Simulation summary

formula	case	method	remark	electronic energy of the product complex relative to the isolated reactants [kJ mol⁻¹]
the aqueous cleavage of the Si-O bond of Si(OH)3-OSi(NH2)3 (a cluster model of silicon oxynitride) by water (helped by H3PO4)	3 further explicit waters, etchant at 1 mol/L, associative path	ωB97M-V/SMD//B3LYP-D4	this method missed its lab check	-79.6